First-principles data

TiPdPb (F-43m) by TASK => hole mass (harmonic mean over directions) 0.614 m_e